{"formula": "GaH3Zr", "sg": "C2/c, monoclinic", "case": "substitutional F impurity at the H site (next to 2 Ga, 2 H and 1 Zr), site fraction 1/18", "xc": "PBE", "density of states within about 0.4 eV of the Fermi level [states/eV per atom]": 0.199}
{"formula": "TiMoSi4", "sg": "F222", "case": "Nb substituting for Mo, 1 in 6", "xc": "LDA", "density of states within about 0.4 eV of the Fermi level [states/eV per atom]": 0.361}
{"formula": "lanthanum aluminum germanide", "sg": "I41md, tetragonal", "case": "neutral Ge monovacancy, supercell size: 30 atoms", "xc": "PBE", "density of states within about 0.4 eV of the Fermi level [states/eV per atom]": 0.413}
{"formula": "NbSi4W", "sg": "C2/m, monoclinic", "xc": "r²SCAN", "density of states within about 0.4 eV of the Fermi level [states/eV per atom]": 0.252}
{"formula": "CGe5Si2", "sg": "P3m1, trigonal", "xc": "GFN1-xTB (tight binding)", "density of states within about 0.4 eV of the Fermi level [states/eV per atom]": 0.130}
{"formula": "In4SSe3", "sg": "Pm-3m, cubic", "xc": "r2SCAN+rVV10", "density of states within about 0.4 eV of the Fermi level [states/eV per atom]": 0.429}
{"formula": "ZrTi2Cr2N5", "sg": "R3m", "case": "C substituting for N (next to 3 Ti and 3 Zr), 20% C", "xc": "LDA", "density of states within about 0.4 eV of the Fermi level [states/eV per atom]": 0.546, "spin polarisation near the Fermi level [%]": 28.05, "net spin moment of the cell [μB]": 4.152, "largest spin moment on one atom [μB]": 2.169}
{"formula": "ditantalum silicide", "sg": "Ibam, orthorhombic", "case": "substitutional As impurity at the Si site, -1% biaxial strain in the (100) plane, 1/8 doping", "xc": "LDA", "density of states within about 0.4 eV of the Fermi level [states/eV per atom]": 0.597}
{"formula": "NbSiC2", "sg": "P63mc", "case": "neutral C-on-Si antisite, 32-atom cell", "xc": "TPSS", "density of states within about 0.4 eV of the Fermi level [states/eV per atom]": 0.335}
{"formula": "TaWMo2P4", "sg": "Pmm2", "case": "B substituting for P (next to 2 Mo and 4 Ta), 25% B", "xc": "PBEsol", "density of states within about 0.4 eV of the Fermi level [states/eV per atom]": 0.398}
{"formula": "tantalum carbosulfide", "case": "2D slab", "xc": "WC", "density of states within about 0.4 eV of the Fermi level [states/eV per atom]": 0.263}
{"formula": "C3Nb2Ta", "sg": "P-3m1, trigonal", "case": "substitutional Pb impurity at the Nb site, site fraction 1/8", "xc": "PBE", "density of states within about 0.4 eV of the Fermi level [states/eV per atom]": 0.355}